We ran hybrid DFT (HSE06) on a nitrogen–platinum defect pair (N_Si–Pt_Si) in diamond cubic Si in Fd-3m (charge 0, spin 1/2, about C1 symmetry, nucleus: Si with 1 Pt at 2.34 Å and 3 Si at 2.35 to 2.40 Å, 2.34 Å from the atom with the most spin) (remark: this charge is never the stable one; the isotropic part lacks core polarization) and found that its ²⁹Si Fermi contact term is -41.2 MHz and its axial spin-dipolar term b of the ²⁹Si A-tensor (A∥ = a_iso + 2b) is -6.88 MHz.
We ran PBEsol on HSE06 geometries on a hydrogen–oxygen defect pair (H_i–O_i) in quartz (SiO2) in P3221 (charge 0, spin 1/2, about C1 symmetry, nucleus: Si with 4 O at 1.59 to 1.63 Å, 3.14 Å from the atom with the most spin) (remark: the isotropic part lacks core polarization) and found that its ²⁹Si Fermi contact term is 2.23 MHz and its axial spin-dipolar term b of the ²⁹Si A-tensor (A∥ = a_iso + 2b) is 0.42 MHz.
We ran r2SCAN on HSE06 geometries on a boron–vacancy defect pair (B_C–V_C) in 4H-SiC in P63mc (4H polytype, charge 0, spin 1/2, on the quasi-cubic site of C and the quasi-cubic site of C, about C1 symmetry, nucleus: Si with 3 C at 1.85 to 1.91 Å, with the most spin) (remark: the isotropic part lacks core polarization) and found that its ²⁹Si Fermi contact term is -205 MHz and its axial spin-dipolar term b of the ²⁹Si A-tensor (A∥ = a_iso + 2b) is -24.4 MHz.
We ran PBEsol on HSE06 geometries on a manganese dopant on a silicon site (Mn_Si) in β-Si3N4 in P63/m (charge 0, spin 3/2, about Cs symmetry, nucleus: Si with 4 N at 1.72 to 1.73 Å, 3.03 Å from the atom with the most spin) (remark: the isotropic part lacks core polarization) and found that its ²⁹Si Fermi contact term is -4.34 MHz and its axial spin-dipolar term b of the ²⁹Si A-tensor (A∥ = a_iso + 2b) is -0.68 MHz.